Computed values

SnTe2 in P-3m1 was studied in vdW-DF3-opt2, where its crystal density equals 6.65 g cm⁻³, its decomposition energy (negative if stable) equals 68 meV atom⁻¹ and its N(EF) equals 0.55 per eV per atom. MgHgSe2 in I-42d was studied in r²SCAN, where its crystal density equals 5.71 g cm⁻³, its decomposition energy (negative if stable) equals 17 meV atom⁻¹ and its atomization energy per atom equals 2.66 eV per atom. Hf7ZrO16 in I-4m2 was studied in r²SCAN+rVV10, where its crystal density equals 10.03 g cm⁻³, its decomposition energy (negative if stable) equals 39 meV atom⁻¹ and its atomization energy per atom equals 7.92 eV per atom. Experimentally, CrSi2 (P6222) has a density of 5 g/cm³ (hexagonal, theoretical density). Within GGA-PBEsol, C40 CrSi2 in P6222 is found to have a crystal density of 5.17 g cm⁻³ and a decomposition energy (negative if stable) of 13 meV atom⁻¹. Experiment gives HgCl2 (Pnma) a density of 5.44 g/cm³. HgCl₂ (mercury(II) chloride) in Pnma was studied in rev-vdW-DF2, where its crystal density equals 5.48 g cm⁻³ and its decomposition energy (negative if stable) equals -85 meV atom⁻¹. In₄SbP₃ in P-43m was studied in r²SCAN+rVV10, where its crystal density equals 5.07 g cm⁻³, its decomposition energy (negative if stable) equals 43 meV atom⁻¹ and its atomization energy per atom equals 3.27 eV per atom. Within rev-vdW-DF2, Ca₂N (dicalcium nitride) in R-3m is found to have a crystal density of 2.24 g cm⁻³, a decomposition energy (negative if stable) of -74 meV atom⁻¹ and a N(EF) of 0.31 per eV per atom. SrCdIn₄ in Cmcm was studied in r²SCAN, where its crystal density equals 6.66 g cm⁻³, its decomposition energy (negative if stable) equals 39 meV atom⁻¹, its atomization energy per atom equals 2.38 eV per atom and its N(EF) equals 0.34 per eV per atom. Within r²SCAN, Sn2Te5 in R-3m is found to have a crystal density of 6.14 g cm⁻³, a decomposition energy (negative if stable) of 36 meV atom⁻¹, an atomization energy per atom of 2.67 eV per atom and a N(EF) of 0.13 per eV per atom. Within r²SCAN, Bi2O2Te in I4/mmm is found to have a crystal density of 9.43 g cm⁻³, a decomposition energy (negative if stable) of -7 meV atom⁻¹ and an atomization energy per atom of 3.46 eV per atom. Experimentally, SeO2 (selenolite, tetragonal, P42/mbc) has a density of 4.161 g/cm³ (299 K, X-ray diffraction). beta-selenium(IV) oxide was studied in r²SCAN+rVV10, where its crystal density equals 4.41 g cm⁻³, its decomposition energy (negative if stable) equals -194 meV atom⁻¹ and its atomization energy per atom equals 3.55 eV per atom. Within r²SCAN, TiTa2Mo in F-43m is found to have a crystal density of 12.38 g cm⁻³, an atomization energy per atom of 6.55 eV per atom and a N(EF) of 1.48 per eV per atom. Hf₄N₃ in R-3m was studied in r²SCAN, where its crystal density equals 13.55 g cm⁻³, its decomposition energy (negative if stable) equals 7 meV atom⁻¹, its atomization energy per atom equals 7.38 eV per atom and its N(EF) equals 0.29 per eV per atom. Within r²SCAN, Co4Pt5 in I4/mmm is found to have a crystal density of 16.41 g cm⁻³, a decomposition energy (negative if stable) of 38 meV atom⁻¹, an atomization energy per atom of 5.33 eV per atom and a N(EF) of 0.55 per eV per atom. Experimentally, SrAg (orthorhombic, Pnma) has a density of 5.13 g/cm³ (X-ray diffraction). SrAg in Cmcm was studied in r²SCAN, where its crystal density equals 5.13 g cm⁻³, its decomposition energy (negative if stable) equals -34 meV atom⁻¹, its atomization energy per atom equals 2.62 eV per atom and its N(EF) equals 0.61 per eV per atom. RbMoSbO6 in Ima2 was studied in r²SCAN, where its crystal density equals 4.81 g cm⁻³, its decomposition energy (negative if stable) equals -22 meV atom⁻¹ and its atomization energy per atom equals 4.83 eV per atom. As measured, CuCr2O4 (I41/amd) has a density of 5.4 g/cm³ (tetragonal spinel). tetragonal spinel copper(II) chromite was studied in r²SCAN+U, where its crystal density equals 5.39 g cm⁻³ and its decomposition energy (negative if stable) equals 5 meV atom⁻¹. BaBi₂O₆ in P-31m was studied in r²SCAN+rVV10, where its crystal density equals 6.98 g cm⁻³, its decomposition energy (negative if stable) equals 8 meV atom⁻¹ and its atomization energy per atom equals 4.26 eV per atom. Ca₃Co₂O₆ in R-3c was studied in r²SCAN, where its crystal density equals 4.54 g cm⁻³, its decomposition energy (negative if stable) equals 37 meV atom⁻¹ and its atomization energy per atom equals 5.35 eV per atom. Experimentally, V (Im-3m) has a density of 6.1 g/cm³ (293 K) and a cohesive energy of 123 kcal/mol (298 K). Within r²SCAN, hcp vanadium in P6₃/mmc is found to have a crystal density of 6.20 g cm⁻³, a decomposition energy (negative if stable) of 271 meV atom⁻¹, an atomization energy per atom of 4.40 eV per atom and a N(EF) of 1.64 per eV per atom. Within r²SCAN, Ag₂FeGeS₄ in Pmn2₁ is found to have a crystal density of 4.58 g cm⁻³, a decomposition energy (negative if stable) of 4 meV atom⁻¹ and an atomization energy per atom of 3.64 eV per atom. Within r²SCAN, Sc₂GaTe in P6₃/mmc is found to have a crystal density of 5.01 g cm⁻³, a decomposition energy (negative if stable) of 180 meV atom⁻¹, an atomization energy per atom of 4.14 eV per atom and a N(EF) of 0.53 per eV per atom. Dy₂Ni₂In in P4/mbm was studied in r²SCAN+rVV10, where its crystal density equals 9.61 g cm⁻³, its decomposition energy (negative if stable) equals 25 meV atom⁻¹ and its N(EF) equals 0.58 per eV per atom. Within r²SCAN, NbPt₂ in Immm is found to have a crystal density of 16.90 g cm⁻³, a decomposition energy (negative if stable) of -46 meV atom⁻¹, an atomization energy per atom of 6.70 eV per atom and a N(EF) of 0.53 per eV per atom.